Calculated properties

Compound	Case	Method	Remark	Maxwellian electron-impact ionization rate coefficient at T_e = 2 eV [m³/s]	Maxwellian electron-impact ionization rate coefficient at T_e = 3 eV [m³/s]	Maxwellian electron-impact ionization rate coefficient at T_e = 5 eV [m³/s]	Maxwellian electron-impact ionization rate coefficient at T_e = 10 eV [m³/s]
gaseous SeBr2	name: selenium dibromide	binary-encounter-Bethe (BEB) theory on Hartree-Fock orbitals with an ωB97M-V threshold	not checked against measurements	4.6e-16	3.5e-15	2.1e-14	9.7e-14
gaseous Ag(Me-amd)	name: (N,N'-dimethylacetamidinato)silver	binary-encounter-Bethe (BEB) theory on Hartree-Fock orbitals with an ωB97M-V threshold	not checked against measurements; Hartree-Fock's electronic state may differ from DFT's	1.2e-15	6.2e-15	3.1e-14	1.5e-13
gaseous BF2I	name: difluoroiodoborane	binary-encounter-Bethe (BEB) theory on Hartree-Fock orbitals with an ωB97M-V threshold	not checked against measurements	2.3e-16	1.8e-15	1.1e-14	5.6e-14
gaseous ZrCpCl3	name: trichloro(cyclopentadienyl)zirconium	binary-encounter-Bethe (BEB) theory on Hartree-Fock orbitals with an ωB97M-V threshold	not checked against measurements; Hartree-Fock's electronic state may differ from DFT's	4.6e-16	4.1e-15	2.8e-14	1.5e-13
gaseous CoBr	name: cobalt monobromide	binary-encounter-Bethe (BEB) theory on Hartree-Fock orbitals with an ωB97M-V threshold	not checked against measurements; its ionization threshold is unsure; Hartree-Fock's electronic state may differ from DFT's	4.1e-16	2.8e-15	1.5e-14	6.5e-14
gaseous W(CO)3	name: tricarbonyltungsten	binary-encounter-Bethe (BEB) theory on Hartree-Fock orbitals with an ωB97M-V threshold	not checked against measurements; Hartree-Fock's electronic state may differ from DFT's	1e-15	5.6e-15	2.6e-14	1.1e-13
gaseous Ga(OH)	name: hydroxogallium	binary-encounter-Bethe (BEB) theory on Hartree-Fock orbitals with an ωB97M-V threshold	not checked against measurements	1.8e-16	1.3e-15	7.6e-15	3.6e-14
gaseous ZrF2(OH)	name: difluoro(hydroxo)zirconium	binary-encounter-Bethe (BEB) theory on Hartree-Fock orbitals with an ωB97M-V threshold	not checked against measurements; Hartree-Fock's electronic state may differ from DFT's	3.4e-16	1.8e-15	9e-15	4.4e-14
gaseous Ir(EtCp)(C2H4)	name: (ethylcyclopentadienyl)(ethylene)iridium	binary-encounter-Bethe (BEB) theory on Hartree-Fock orbitals with an ωB97M-V threshold	not checked against measurements; Hartree-Fock's electronic state may differ from DFT's	1.4e-15	8.2e-15	4.4e-14	2e-13
gaseous AlCl(NEtMe)	name: chloro(ethylmethylamido)aluminium	binary-encounter-Bethe (BEB) theory on Hartree-Fock orbitals with an ωB97M-V threshold	not checked against measurements	6.4e-16	4.2e-15	2.4e-14	1.2e-13
gaseous MoBr2	name: molybdenum dibromide	binary-encounter-Bethe (BEB) theory on Hartree-Fock orbitals with an ωB97M-V threshold	not checked against measurements; Hartree-Fock's electronic state may differ from DFT's	4.7e-16	3.7e-15	2.2e-14	1e-13
gaseous WO2F	name: fluorodioxotungsten	binary-encounter-Bethe (BEB) theory on Hartree-Fock orbitals with an ωB97M-V threshold	not checked against measurements; Hartree-Fock's electronic state may differ from DFT's	6.4e-17	6.7e-16	5.6e-15	3.7e-14